KAuSe in Cmcm, No. 63, (010)-oriented surface, 16.3 Å film by HSEsol → theoretical E$_g$ (direct) 2.756 eV
NbRh in P2/m, No. 10, (001)-oriented surface, 18.0 Å film by HSE03 → E$_{vac}$ − E$_F$ 4.4 eV
BaPd$_2$Ge in P6$_3$/mmc, No. 194, (11$\bar{2}$0)-oriented surface, 6.6 Å film by HSE06 hybrid DFT → theoretical E$_{gap}$ 0.0 eV
bismuth oxytelluride (Bi$_2$O$_2$Te) in I4/mmm, No. 139, Pt$_{Bi}$, 1 in 10 by DFT (PBEsol) → substitutional energy 1.7 eV